At the r2SCAN+rVV10 level, a vacuum-separated ZrO₂ (111) slab containing 5 cation planes and constructed from the non-centrosymmetric orthorhombic structure (space group Pca2_1) (bulk P along [001], 1 surface oxygen per face per 46 Å² cell replaced, each by 2 fluorine atoms) (remark: not checked against measurements; includes the effect of the field from its faces' net charge; it may have no barrier to the lower form; only metastable) shows an area-normalized excess energy ΔE/2A (average of both faces, relative to the crystal and free HF and H₂O at 0 K) of 0.726 J/m², a formation energy relative to bulk monoclinic P21/c and gas-phase HF and H₂O at 0 K of 242.0 meV per cation, a reaction energy relative to the bare film per O replaced by 2 F, consuming HF and releasing H₂O (negative if favorable) of -2.466 eV and an energy relative to the most stable structure found for this film of 16 meV per cation.

At the transition-state theory on rev-vdW-DF2//r2SCAN+rVV10 level, the reaction [C2HN3]H* + RuO4 → [C2HN3]ORuO2(OH)* at a full inhibitor layer of 1,2,4-triazole (bound by triazole + OH* → C2H2N3* + H2O; 3.4 per nm²), less one molecule per cell, on amorphous SiO2 with 4.1 OH per nm² (1.45 nm² cell, gas at 10 Pa) (remark: not checked against measurements; from a constrained structure, not a true saddle; one patch of a glass that a learned potential made; the slab has a lower form; with estimated vibrations) shows a lg(r_net / s⁻¹) per site, competing pathways excluded, T = 150 °C of -6.9, a lg(r_net / s⁻¹) per site, competing pathways excluded, T = 250 °C of -5.6 and a lg(r_net / s⁻¹) per site, competing pathways excluded, T = 350 °C of -4.7.

At the rev-vdW-DF2 level, Ta(NH₂)Cl₄* on the N-terminated ε-TaN(10-11) surface (remark: this method missed its lab check; a bond is so stretched that an adsorbate may be little more than its pieces; some starts fell apart, so it may be short-lived) shows a formation energy taking Ta(s), HCl(g), NH₃(g) and H₂(g) as the reference states of -8.32 eV.

At the PBEsol ΔSCF on r2SCAN+rVV10 geometries level, a C atom (bonded to H, 2 C and Mg, and to Hf of the surface) of intact adsorbed MgCp2 on hydroxylated monoclinic HfO2(-111), with 2.3 terminal OH and 2.3 bridging OH per nm² (coverage 0.76 per nm²) (remark: not checked against measurements; partly dissociated, with a bond stretched by over 18%) shows a ΔBE(C 1s) vs. C bonded to H, 2 C and Mg in MgCp2(g) of -1.51 eV.

According to r2SCAN, an O atom (bonded to 1 In and 2 Ga; 2.81 Å from the defect) at interstitial H (charge +1; as a hydroxyl; nearest metals Zn at 2.6 Å, In at 2.6 Å, In at 2.7 Å, Ga at 3.3 Å and Ga at 3.6 Å) in reduced-density amorphous InGaZnO₄ (ρ = 4.75 g cm⁻³) (remark: such values missed their lab check; a learned potential made the glass; includes a lasting rearrangement of the glass) has a ¹⁷O C_Q of 4.91 MHz and a quadrupolar asymmetry of 0.50.

According to ωB97M-V/SMD//B3LYP-D4, the aqueous cleavage of the Si-Si bond of Si(SiH3)2(OH)-SiH3 (a cluster model of silicon) by F⁻ (2 further explicit waters, etchant at 1 mol/L, associative path) (remark: this method missed its lab check) has a gas-phase electronic contribution to the activation free energy at 25 °C of -119.7 kJ mol⁻¹, an implicit solvation term in ΔG‡ (25 °C) of 108.4 kJ mol⁻¹, a contribution of the zero-point energy change to the free energy of activation at 25 °C of 5.1 kJ mol⁻¹, a thermal enthalpy part of the Gibbs energy barrier at 25 °C of 0.0 kJ mol⁻¹ and an entropic contribution (−TΔS‡) to the Gibbs free energy of activation at 25 °C of 51.1 kJ mol⁻¹.

At the PBEsol level, wurtzite-structure GaN containing 8.33 at.% zinc and 8.33 at.% zirconium relative to total cations (0 GPa, one Ga₄₀Zn₄Zr₄N₄₈ quasirandom supercell, spatially uniform +P to −P switching through P6_3/mmc) (remark: not checked against measurements) shows a polarization reversal barrier of 342.2 meV per formula unit, an E_reversed − E_initial (dopants fixed in place) of -0.1 meV per formula unit and a P_s along c (ΔP/2) of 126.4 μC/cm².

At the CCSD(T)//ωB97X-D3(BJ) level, gaseous AuMe(NH3) (name: ammine(methyl)gold) (remark: not checked against measurements) shows an IE_v of 8.62 eV and an IE_ad of 8.49 eV.

According to ωB97M-V/SMD//B3LYP-D4, the aqueous cleavage of the Si-O bond of Si(OSiH3)2Cl-OSiH3 (a cluster model of SiO2) by HF (3 further explicit waters, etchant at 1 mol/L, associative path) (remark: this method missed its lab check; a structure keeps a stray imaginary mode) has a G_rel of intermediate 2 (adduct, 25 °C, reference: reactants at infinite separation) of 42.2 kJ mol⁻¹.

According to r2SCAN on r2SCAN+rVV10 geometries, a surface W atom (bonded to 10 W, and to W of the adsorbate; level with the adsorbate-free surface's top heavy atom) beside reacted WCl5 (split into Cl3W (on W) and 2 × Cl (on W)) on W(110) (clean surface) (coverage 0.88 × 10¹⁴ cm⁻²) (remark: other products may be lower) has a ground-state partial charge on W from Bader analysis of 0.09 e and a q_Bader(W) with the core hole (hole charge included) of -0.56 e.

At the PBEsol (partly with r2SCAN force constants) + T-matrix and Boltzmann transport level, a fluorine-for-phosphorus substitution (F_P) in cubic indium phosphide in F-43m (charge state 0, off-center F resembling a vacancy-interstitial pair, defect density 1e20 cm⁻³) (remark: the same calculation in r2SCAN missed its lab check; rough, as an atom is too loosely held to be harmonic) shows a k_L (T = 300 K, boundary scattering length 20 nm) of 2.90 W/m·K, a k_L (T = 300 K, boundary scattering length 100 nm) of 4.81 W/m·K and a k_L (T = 300 K, boundary scattering length 1000 nm) of 7.11 W/m·K.

According to r2SCAN, a cobalt-for-molybdenum substitution (Co_Mo) in hexagonal molybdenum monocarbide (MoC) in P-6m2 (element-rich limits at μ_i = μ_i(pure element) or where a vacancy formation energy reaches zero, other compounds neglected) (remark: not checked against measurements) has a solution energy of Co under Mo-rich conditions, relative to bulk Co of 2.75 eV and a solution energy of Co under C-rich conditions, relative to bulk Co of 2.32 eV.